| Compound | Symmetry | Method | Real part of the refractive index | Birefringence magnitude | expt. |
|---|---|---|---|---|---|
| rhombohedral ZrV<sub>2</sub>O<sub>7</sub> (zirconium vanadate) | R-3m | HSE06, of the electrons alone, at long wavelengths | 1.807 | 0.018 | - |
| rhombohedral Li<sub>3</sub>AlF<sub>6</sub> (lithium hexafluoroaluminate) | R-3 | PBEsol, of the electrons alone, at long wavelengths | 1.425 | 0.009 | Li3AlF6 (Pna21): refractive index 1.3714 |
| monoclinic TiOF<sub>2</sub> (titanium oxyfluoride) | Pm | r²SCAN, of the electrons alone, at long wavelengths | 1.851 | 0.466 | - |
| rhombohedral perovskite potassium niobate | - | r²SCAN, of the electrons alone, at long wavelengths | 2.208 | 0.098 | KNbO3 (Amm2): refractive index 2.2 (single crystal, at 633 nm); KNbO3 (orthorhombic, Amm2): size of the birefringence 0.1789 (single crystal, at 532 nm) |
| KTlCl2 | Fm-3m | r²SCAN, of the electrons alone, at long wavelengths | 1.882 | 0.000 | - |
| tetragonal lithium indium oxide | - | r²SCAN, of the electrons alone | 1.991 | 0.003 | - |
| monoclinic Ca<sub>2</sub>TlAsTe<sub>4</sub> | Cm | r²SCAN, of the electrons alone, at long wavelengths | 3.677 | 0.514 | - |
| AlRhO3 | R3m | r²SCAN, of the electrons alone | 2.388 | 0.520 | - |
| monoclinic Al<sub>3</sub>Na<sub>2</sub>KF<sub>12</sub> | C2 | r²SCAN, of the electrons alone, at long wavelengths | 1.321 | 0.007 | - |
| orthorhombic LaB<sub>2</sub>N<sub>3</sub> | Cmc2<sub>1</sub> | r²SCAN, of the electrons alone, at long wavelengths | 2.375 | 0.157 | - |
| scheelite-type rubidium perrhenate | - | r²SCAN, of the electrons alone, at long wavelengths | 1.602 | 0.026 | - |
| CsIn(OH)4 | C2 | r²SCAN, of the electrons alone, at long wavelengths | 1.678 | 0.023 | - |
| rhombohedral ZrMgLi<sub>3</sub>N<sub>3</sub> | R3m | r²SCAN, of the electrons alone, at long wavelengths | 2.458 | 0.327 | - |
| monoclinic sodium antimony disulfide | C2/c | r²SCAN, of the electrons alone, at long wavelengths | 2.620 | 0.583 | - |
| rhombohedral ScBiSr<sub>2</sub>O<sub>6</sub> | R-3 | r²SCAN, of the electrons alone, at long wavelengths | 2.100 | 0.023 | - |
| rhombohedral HfCdF<sub>6</sub> | R-3 | r²SCAN, of the electrons alone, at long wavelengths | 1.451 | 0.009 | - |
| tetragonal ZnNi(CN)<sub>4</sub> (zinc tetracyanonickelate) | P4<sub>2</sub>/mcm | r²SCAN, of the electrons alone, at long wavelengths | 1.637 | 0.135 | - |
| monoclinic Li<sub>2</sub>MgGeO<sub>4</sub> (lithium magnesium germanate) | C2/m | r²SCAN, of the electrons alone, at long wavelengths | 1.826 | 0.053 | - |
| CsVTeO6 | Ima2 | r²SCAN, of the electrons alone, at long wavelengths | 2.144 | 0.102 | - |
| orthorhombic Li<sub>2</sub>HPO<sub>4</sub> (dilithium hydrogen phosphate) | Pnma | r²SCAN, of the electrons alone, at long wavelengths | 1.525 | 0.051 | - |
| trigonal CeCs<sub>2</sub>F<sub>6</sub> | P-3m1 | r²SCAN, of the electrons alone, at long wavelengths | 1.538 | 0.034 | - |
| Sc2GaSe2F5 | I-4m2 | r²SCAN, of the electrons alone, at long wavelengths | 1.936 | 0.047 | - |
| trigonal TlGaS<sub>2</sub>O<sub>8</sub> | P-3 | r²SCAN, of the electrons alone, at long wavelengths | 1.686 | 0.021 | - |
| tetragonal NaBCl<sub>4</sub> | I-42m | r²SCAN, of the electrons alone, at long wavelengths | 1.595 | 0.013 | - |